Computed values

CrCoAs in P-62m was studied in r2SCAN meta-GGA, where its volume equals 13.3 Å^3/atom.